DFT results

amorphous InGaZnO4 (cooled at 270 K/ps), Zn atom (bonded to 3 O at 1.90 to 1.95 Å), defect-free, quenched sample 4 / LAK on r2SCAN geometries (remark: such values missed their lab check; a learned potential made the glass) / ⁶⁷Zn quadrupole coupling C_Q (eQV_zz/h) 51.2 MHz